Computed values

Ba$_3$MgO$_4$ in Pm-3m by vdW-DF2 → hole effective mass (harmonic mean over directions) 0.980 mₑ, modulus of rigidity (Hill average) 42.30 GPa, Young's modulus (Voigt–Reuss–Hill average) 105.8 GPa, highest zone-center phonon frequency of the computed cell 298.5 1/cm, ν (Hill average) 0.251, v$_L$ (polycrystal) 5.056 km/s
InGeSn$_4$Te$_6$ in C2/m by r2SCAN → DOS within ~0.4 eV of E$_F$ 0.234 states/eV per atom, highest zone-center phonon frequency of the computed cell 136.2 1/cm
Pb2AlTaO6 in Pmm2 by PBEsol (remark: doubtful) → electron band mass 0.41 mₑ
HfMoN$_2$ in Pmma by PET-OMAD-S (machine-learned potential) → bulk modulus B 286 GPa